Computed values

At the DD-r2SCAN level, interstitial N in HfZrO4 (Pc) (net spin 0 μB at charge +1 and 1 μB at charge 0) (remark: a lower electronic state was found; one vibration describes it poorly; from an extrapolated curve; such barriers missed their lab check, and real ones can be far lower) shows a classical capture barrier from the configuration-coordinate curves (electron capture at charge +1) of 0.01 eV.
According to HSE06, interstitial H in amorphous InGaZnO4 of low density (5.53 g/cm³) (remark: a learned potential made the glass; not checked against measurements; the RPA puts such levels lower in energy; some of its traps are shallow in r2SCAN, and may ionise in a larger cell) has a standard deviation over sites of the transition level (+1/-1, after any downhill hop at each charge) of 0.19 eV.
According to PBEsol, Ag hopping along the coincidence-site interface of Cu(111) with Si-terminated cubic 3C-SiC(111) (13:9 lattice match, 13.9° rotation, strains of -1.4% and -1.4% in SiC) (remark: the same calculation in r2SCAN missed its lab check; an idealized interface) has an energy of the substitutional Ag above the most stable state of Ag there of 0.00 eV and an energy of the pair of substitutional Ag and a vacancy on Cu sites above the most stable state of Ag there of 0.93 eV.
According to HSE06 on r2SCAN geometries, β-Ga2O3 (C2/m) with substitutional Se_Ga at a concentration of 1.6×10²¹ cm⁻³ (4.17% of Ga sites) (neutral impurity under periodic boundary conditions, site surrounded by 4 O, site-symmetry group m (Cs), cell held at the undoped r2SCAN lattice, without spin-orbit coupling) (remark: not checked against measurements; another form is close in energy, and other methods may prefer it) has a calculated mean energy of the lowest minority-spin impurity band in the gap (above the valence band edge) of 1.23 eV, a calculated bottom of the lowest minority-spin impurity band in the gap (above the valence band edge) of 0.92 eV, a calculated top of the lowest minority-spin impurity band in the gap (above the valence band edge) of 1.33 eV, a filling of the lowest minority-spin impurity band in the gap of 100 %, a share on Se of the lowest minority-spin impurity band in the gap of 17 % and a share on Se's neighbors of the lowest minority-spin impurity band in the gap of 66 %.
According to HSE06, the Ge–Ga complex (Ge_Zr–Ga_Zr) in monoclinic ZrO2 (charge 0, spin 1/2, about C1 symmetry, nucleus: Zr with 7 O at 2.02 to 2.37 Å, 2.37 Å from the atom with the most spin) (remark: a lower, rearranged state exists; the isotropic part is numerically unsure by about 3 MHz; the isotropic part lacks core polarization) has an isotropic ⁹¹Zr hyperfine coupling a of -5.60 MHz.
According to DD-r2SCAN + one-dimensional multiphonon theory with HSE06 coupling, Ga on Zn's site next to a vacancy of Zn in wurtzite ZnO (P63mc) (net spin 1 μB at charge 0 and 0 μB at charge -1) (remark: the carrier changes its orbital on the way; such values missed their lab check badly, and real capture can be far faster) has a direct multiphonon capture cross-section at 300 K (electron capture at charge 0) of 1.4e-19 cm².
At the r²SCAN level, Tc on the In site in InP (μ_tot(q = +2) = 2 μB, μ_tot(q = +1) = 1 μB) (remark: one charge would lose its carrier to a band) shows a mass-weighted displacement ΔQ between the charge states (+2/+1) of 1.29 amu^½ Å and a largest displacement of an atom between the charge states (+2/+1) of 0.03 Å.
At the DD-PBE0 on HSE06 geometries level, vanadium on the Mg site in MgO (charge +2, spin 1/2, about D4h symmetry, nucleus: V with 6 O at 1.90 to 1.99 Å, part of the defect and with the most spin) (remark: not checked against measurements) shows a quadrupole coupling eQVzz/h of ⁵¹V of -6.76 MHz.
At the ωB97M-V/SMD//B3LYP-D4 level, the aqueous cleavage of the Y-O bond of Y(OH)2(H2O)-OY(OH)2(H2O) (a cluster model of Y2O3) by H2O2 (keeping its O-O bond) (3 further explicit waters, etchant at 1 mol/L, a path on which the metal first binds the new group) (remark: this method missed its lab check; the metal has fewer neighbors than in many solids, so may react far more easily than its film; the metal may hold too few waters; ωB97M-V's barriers on metals are below measured ones; forms with a further bridge, which can be much lower, were left out) shows a gas-phase electronic part of the Gibbs energy barrier at 25 °C of 41.1 kJ/mol, a continuum solvation part of the Gibbs energy barrier at 25 °C of -4.5 kJ/mol, a zero-point part of the Gibbs energy barrier at 25 °C of 2.4 kJ/mol, a thermal enthalpy part of the Gibbs energy barrier at 25 °C of -6.3 kJ/mol and an entropic (-TΔS) part of the Gibbs energy barrier at 25 °C of 15.6 kJ/mol.
According to r2SCAN-D4//ωB97X-D3(BJ), the gas-phase reaction Ru(cyclo[CHCHCHCHN])(EtCp) + Si(NH2)4 → Ru(cyclo[CHCHCHCHN])(NH2) + Si(NH2)3(cyclo[C(CH2CH3)CHCHCHCH]) (second reactant: a molecular model of an amino group; surface modeled: silicon nitride) (remark: not checked against measurements) has a transition-state enthalpy at 298 K (relative to the separated reactants, singlet path, step 1 of 2) of 246.1 kJ/mol.
According to r²SCAN, diffusion of the interstitial B along the (113) twin boundary in C54 TiSi2 (with a the shortest axis and c the longest) (remark: not checked against measurements) has a migration barrier (along [1-10]) of 1.30 eV, a migration barrier (in the plane, perpendicular to [1-10]) of 1.65 eV, a migration barrier in the easiest direction minus the bulk's of -0.41 eV and a migration barrier in the easiest direction minus the bulk's, plus the segregation energy of -1.15 eV.
At the DD-RSH-CAM level, As in an interstitial position in ZnTe (remark: a lower state may be missing; spin-orbit coupling matters here, and is left out; this method missed its lab check) shows a transition level above valence band (+1/-1) of 1.28 eV and a transition level below conduction band (+1/-1) of 1.52 eV.
According to HSE06 on r2SCAN geometries, an In atom (neighbours O at 2.07, 2.09 and 2.12 Å; nearest metal Ga at 3.09 Å; 2.63 Å from the defect) with the most spin in its sphere at an O vacancy holding one H (charge 0; as H on metal; the missing O was bonded to 1 In and 2 Ga; nearest metals Ga at 1.8 Å, Ga at 2.0 Å, In at 2.5 Å, In at 2.6 Å and Ga at 3.5 Å) in amorphous mixed oxide of indium, gallium and zinc in the atomic proportions 2:3:1 (remark: a learned potential made the glass; it may ionize in a larger cell; this form is never the stable one in HSE06) has a net s spin on the atom (in its PAW sphere) of 0.200 electrons, a net p spin on the atom (in its PAW sphere) of 0.056 electrons and a net d spin on the atom (in its PAW sphere) of 0.005 electrons.
According to optB88-vdW//rev-vdW-DF2, the reaction Rh(MeCp)(chd)* + O* → Rh(chd)* + cyclo[C(CH3)(O)CHCHCHCH]* on Rh(111) precovered with 7.6 O per nm² (1.57 nm² cell, chd: 1,3-cyclohexadiene) (remark: the same calculation in rev-vdW-DF2 missed its lab check on clean surfaces' barriers; includes a transfer of charge that depends on the cell, and is probably overstated; the layer has a lower arrangement that the search missed; the barrier may be too high, as the path starts above the reactants' lowest state; the layer rearranges into a higher form than its reference, and a lower one may exist; the search may have missed a lower arrangement of the layer; the path may rise further; only an estimate, as no saddle converged) has an activation barrier from the separately adsorbed reactants of 1.98 eV.
At the transition-state theory on HSE06-D3(BJ)//r2SCAN+rVV10 with a CCSD(T) cluster correction level, the etch step (*C)2(*CH)CH + NF2(g) → (*C)2(*CH)C• + NHF2(g) (NF2• taking H) on (2×1)-reconstructed diamond(100) surface, each dimer carbon bonded to a single H (1.01 nm² slab model) (remark: this method missed its lab check on barriers; semilocal DFT tends to lower or remove radicals' barriers; the products lie above the transition state) shows a log10 of the rate of crossing the barrier in s⁻¹ (from the gas at 1 Torr, per free site, 25 °C) of -15.6, a log10 of the rate of crossing the barrier in s⁻¹ (from the gas at 1 Torr, per free site, 250 °C) of -7.9, a log10 of the rate of crossing the barrier in s⁻¹ (from the gas at 1 Torr, per free site, 600 °C) of -3.6 and a log10 of the rate constant of crossing the barrier in s⁻¹ (from the adsorbed state, 25 °C) of -6.9.
According to LDA, tetragonal (P42/nmc) ZrO2 doped with 6.25 at.% Sn (cation basis) (epitaxially strained to the (001) plane of the polar phase at -2% biaxial strain, in its own lowest-energy orientation, single Zr30Sn2O64 SQS) (remark: the same calculation in r2SCAN+rVV10 missed its lab check) has an energy relative to the polar Pca21 film of 1.2 meV per formula unit.
At the detailed balance with unit sticking on r2SCAN+rVV10//rev-vdW-DF2 level, Al(Me-amd)(C2H5)2 adsorbed on Al/Cu-terminated η2-CuAl(001) (axes b < c < a) (Me-amd: N,N'-dimethylacetamidinate) (remark: the same calculation in rev-vdW-DF2 missed its lab check on binding energies) shows a log10 of the desorption rate constant in s⁻¹ (200 °C) of 1.6, a log10 of the desorption rate constant in s⁻¹ (300 °C) of 5.1 and a log10 of the desorption rate constant in s⁻¹ (400 °C) of 7.6.
According to DD-PBE0 on r2SCAN geometries, an extra Zr atom in hydrogenated amorphous silicon carbonitride (SiCN:H) with 39% H (Fermi level at mid-gap) (remark: not checked against measurements; the glass is a bond-switching model; no lower charge was tried) has a most stable charge state of 0.00 e.
At the r2SCAN+rVV10 level, Zn6/Ti(0001) (prior to any reaction with the substrate) (remark: this method missed its lab check; a larger cell may hold a lower, longer shape; the slab's magnetism may be an artefact) shows an energy of the heaped or upright form less the flat-lying form of 0.50 eV.
According to LAK on r2SCAN geometries, the nearest metal to an H on metal at an O vacancy holding two H (charge 0) in amorphous Ga-Zn-O with Ga:Zn = 1:2 (remark: such values missed their lab check; a learned potential made the glass; some sites include a lasting rearrangement of the glass) has a size of the quadrupole coupling C_Q of ⁶⁷Zn (mean over 7 sites where that is Zn) of 25.7 MHz, a size of the quadrupole coupling C_Q of ⁶⁷Zn (lowest of 7 sites where that is Zn) of 14.0 MHz, a size of the quadrupole coupling C_Q of ⁶⁷Zn (highest of 7 sites where that is Zn) of 52.6 MHz, a scatter (1σ) of the size of the quadrupole coupling C_Q of ⁶⁷Zn (over 7 sites where that is Zn) of 12.9 MHz, a size of the quadrupole coupling C_Q of ⁷¹Ga (mean over 7 sites where that is Ga) of 17.0 MHz and a size of the quadrupole coupling C_Q of ⁷¹Ga (lowest of 7 sites where that is Ga) of 11.6 MHz.
According to transition-state theory on r2SCAN+rVV10 with PBEsol's prefactor, an Y monomer on Pd(100) (remark: this method missed its lab check on barriers; the slab's magnetism may be an artefact; the prefactor is assumed, and may be tenfold off) has a rate per path of exchange with a surface atom (25 °C) of 0.00075 s⁻¹, a rate per path of exchange with a surface atom (100 °C) of 0.96 s⁻¹, a rate per path of exchange with a surface atom (250 °C) of 3400 s⁻¹ and a rate per path of exchange with a surface atom (400 °C) of 310000 s⁻¹.
According to r2SCAN+rVV10, a zero-bias MIM junction of FE Hf0.5Zr0.5O2(001) (Pca2_1) with Mo(110) on both sides (8 cation planes thick, ordered alloy, bcc Mo strained to fit the film, abrupt single-domain model, polarization counted from cubic fluorite, with Hf in place of all the outermost cations at its top interface, polarized away from the top interface, planes counted from the interface that the polarization points away from) (remark: not checked against measurements) has a density of states at the Fermi level in cation plane 7 of 0.0081 per eV per cation and a density of states at the Fermi level in cation plane 8 of 0.15 per eV per cation.
According to PBEsol ΔSCF on r2SCAN+rVV10 geometries, a surface O atom (bonded to Al, and to W of the adsorbate; 0.7 Å above the adsorbate-free surface's top heavy atom) beside the adsorbed product of the step O-H* + WCl5 → O-WCl4* + HCl on hydroxylated α-Al2O3(0001) surface with 15.3 bridging OH groups per nm² (adsorbate coverage of 0.73 per nm²) (remark: its lab check passed, but had no case like this; the product may have lower forms) has a core-level O 1s binding energy (from the vacuum level of the adsorbate-free surface, calibrated to one measured line) of 536.33 eV and a core-level O 1s binding-energy shift (relative to the substrate's own line) of 1.99 eV.
According to BEEF-vdW on rev-vdW-DF2 geometries, an ordered monolayer of the phosphonic acid C6H7O3P (R-PO(OH)2 → RPO3H* + H*, R = phenyl, H* on a surface anion) on bare rutile GeO2(110) (molecules packed at 3.74 per nm², 2 to a cell) (remark: not checked against measurements; sensitive to the slab's thickness; a proton has passed between the heads, so the equation gives their average form) has a reaction energy per molecule (from the uncoated surface and the gas, negative if favourable) of -2.05 eV.